PET-OMAD-S (machine-learned potential) gives a neutral tin-on-germanium antisite defect in Sn₂GeSi₅ (R3m, No. 160) (32-atom supercell, referenced to the pure elements) a formation energy of 0.3 eV.
PBE gives a neutral oxygen monovacancy (site 4 of 4) in Ti₂SrBaO₆ (P4mm, No. 99) (30-atom supercell, referenced to the pure elements) a formation energy of 5.4 eV.